crystal & case & theory & remark & result \\
\hline
Σ59 (7-13)[11-2] symmetric tilt grain boundary in diamond-cubic Ge & - & hybrid DFT (HSE06) & from thin grains and few k-points, so it can be tenths of an eV off & calculated band gap 0.65 eV; highest occupied level relative to the bulk valence band maximum -0.04 eV; lowest empty level relative to the bulk conduction band minimum -0.11 eV \\
H diffusion into the Al/Rh-terminated RhAl(110) surface & the most weakly bound atom of an adsorbed layer of 10.6 H atoms/nm² (8 per cell), with the others left on the surface, from its most stable site on the surface to that up to 2.15 Å deep, no tunneling & r2SCAN+rVV10 + harmonic transition-state theory on rescaled rev-vdW-DF2 geometries and vibrations & not checked against measurements; rough, as the saddle is mainly a motion of other atoms & log10 of the rate constant in s⁻¹ (200 °C) -0.3; log10 of the rate constant in s⁻¹ (300 °C) 2.0; log10 of the rate constant in s⁻¹ (400 °C) 3.7 \\
aqueous cleavage of the Ga-O bond of [Ga(OH)3-OSi(OH)3]⁻ (a cluster model of a silicate of Ga) by F⁻ & 3 additional explicit H₂O, etchant at 1 mol L⁻¹, path starting with binding of the new group at the metal center & LC-ωPBE-D3(BJ)/SMD//B3LYP-D4 & this method missed its lab check; continuum solvation is poor at so high a charge; the metal has fewer neighbors than in many solids, so may react far more easily than its film; the metal may hold too few waters; ωB97M-V's barriers on metals are below measured ones; forms with a further bridge, which can be much lower, were left out & Gibbs energy barrier at 25 °C (largest rise from the reactants or any minimum reached first) 67.6 kJ/mol; log10 of the Eyring rate per bond in s⁻¹ (25 °C, 1 mol/L of etchant) 1.0 \\
AlN(10-10), with one NH2 on each top Al and one H on each top N & band of the rock of CH3 bonded to N (mixed with the rock of CH3 bonded to C; the 2nd highest in wavenumber of 3 such; 5 modes per cell) at the reacting site after the step N-H* + Hf(NEtMe)4 → N-Hf(NEtMe)3* + HNEtMe, 0.9 nm² cell & DFT (PBEsol) & not checked against measurements; the product may have lower forms & infrared intensity (per cell, field normal to the surface) 7.6 km/mol \\